TiSnS3Se in P3m1, no. 156, neutral titanium vacancy (next to 3 S and 3 Se), 36-atom cell, μi = μi(pure element)
functional: SevenNet-l3i5+D3(BJ) (machine-learned potential)
remark: doubtful
E_f: 4.96 eV

URhGa in P-62m, no. 189, neutral uranium self-interstitial, 27-atom cell, μi = μi(pure element)
functional: DFT-PBEsol
E_f: 2.23 eV